First-principles data

Compound  Space group  System  Functional  Remark  Result
zinc-blende-structure ZnS(110), clean  -  etch step *Zn + *SH + HCl(g) → *Zn-Cl + H2S(g) (HCl turning SH into H2S; once the site has reacted with 1 HCl), 1.22 nm² cell  RPBE//r²SCAN+rVV10  not checked against measurements; a barrierless path may exist; the product is barely a minimum  energy barrier of the back reaction from the adsorbed products 0.01 eV
ZrO2(-111) (monoclinic, hydroxylated, bridging OH at 4.5 nm⁻²)  -  intact adsorbed Zr(NMe2)4, coverage 0.75 per nm²  r²SCAN on r²SCAN+rVV10 geometries  a bond of the surface opens  adsorbate-induced vacuum level shift relative to the adsorbate-free surface -0.36 eV
monoclinic hafnium dioxide  P21/c  pair made of an yttrium-for-hafnium substitution and a fluorine-for-oxygen substitution (Y_Hf–F_O), charge -1, spin 1/2, on the O site with 3 Hf at a mean 2.08 Å, about C1 symmetry, nucleus: Hf with 7 O at 2.07 to 2.25 Å, 3.19 Å from the atom with the most spin  DD-PBE0 on HSE06 geometries  -  atomic spin population (Voronoi partitioning) 0.166 electrons
amorphous 2:3:1 indium-gallium-zinc oxide  -  Ga atom (bonded to 4 O; 3.56 Å from the defect) at interstitial H (charge -1; as H on metal; nearest metals Zn at 1.7 Å, Zn at 2.0 Å, In at 2.4 Å, In at 2.8 Å and Ga at 3.6 Å)  r2SCAN  not checked against measurements; a learned potential made the glass; usually not the lowest form at this charge; includes a lasting rearrangement of the glass; without the cell's charged background, about 0.2 eV higher per unit of positive charge; with the core hole its sign may differ  initial-state gallium 1s core-electron binding energy minus its mean value in the film without defects 0.04 eV; change in the atom's initial-state Ga 1s binding energy on introducing the defect 0.15 eV
reaction 26 TiSi(s) + Ti(N(CH3)2)3Cp(g) → 13 TiSi2(s) + 11 TiC(s) + 3 TiN(s) + 23/2 H2(g)  -  -  RPBE//rev-vdW-DF2  this method missed its lab check, putting depositions too far uphill  electronic contribution to the reaction energy -3.68 eV; free energy change of the reaction at 200 °C, 1 bar of each gas -12.20 eV; free energy change of the reaction at 300 °C, 1 bar of each gas -13.40 eV; free energy change of the reaction at 400 °C, 1 bar of each gas -14.62 eV
SiH2I on Si-terminated NbSi2(10-12) with 9.1 Cl atoms per nm² preadsorbed  -  1.53 nm² cell  rev-vdW-DF2  the surface itself rearranges; the layer rearranges into a higher form than its reference, and a lower one may exist; the layer has a lower arrangement that the search missed; the search may have missed a lower arrangement of the layer; may include a further rebuilding of the surface  nearest-neighbor distance from adsorbate Si to surface Si 2.41 Å; maximum Si-H bond length within the adsorbate 1.49 Å; length of the Si–I bond in the adsorbed state 2.48 Å
ruthenium metal  P63/mmc  cleavage fracture on a (0001) plane decorated with Ta_Ru substitutional defects, 3.95 Ta per nm² or 1 per 4 primitive cells of the plane, neutral cell, cut between atomic planes 2.13 Å apart  r2SCAN  -  decohesion stress at 2.2 Å opening without atomic relaxation 7.85 GPa
Sn(NMe2)4 adsorbed on bare rutile TiO2(110)  -  coverage 0.87 per nm², reacted: split into SnC6H18N3 (on O and Ti) and C2H6N (on Ti), 1 Sn-N bond opened  r²SCAN+rVV10  not checked against measurements; depends on the slab's thickness; other products may be lower  energy change on reactive adsorption of the gas-phase molecule (negative if exothermic) -3.23 eV
O_i near the a-HfO2/a-SiO2 interface  -  3.4 Å into the amorphous HfO2 from interface 2, bonded to 2 O at charge +2, bonded to 4 Hf at charge -2, Fermi level at the VBM of amorphous HfO2, against O2 molecules  HSE06  one site in one model; not checked against measurements  formation energy of the defect with charge q = 0 0.91 eV; formation energy of the defect with charge q = -1 3.58 eV
wurtzite AlN  P63mc  Ge on Al's site next to a vacancy of Al, charge +1, spin 3/2, about Cs symmetry, nucleus: Al with 4 N at 1.87 to 1.90 Å, 4.61 Å from the atom with the most spin  PBEsol on HSE06 geometries  the isotropic part lacks core polarization  isotropic hyperfine parameter a for ²⁷Al -7.76 MHz; ²⁷Al anisotropic hyperfine constant b (A∥ = a + 2b) 0.30 MHz
a single Ni adatom on bare Si(100), with buckled dimers (p(2×2))  -  unreacted with the surface  rev-vdW-DF2  the same calculation in r2SCAN+rVV10 missed its lab check; may include a change of the surface itself; an atom lies within the surface; the program warned about an electronic state  binding energy relative to the free atom (positive = bound) 5.32 eV
an extra Ni atom in amorphous InGaZnO4  -  charge +3, mean over cells  r²SCAN+rVV10 on r²SCAN geometries  not checked against measurements; a learned potential made the glass; an electronic state is unsure; charge or spin leaves the guest in some cells  Em for migration 10 Å away from the lowest-energy site 2.89 eV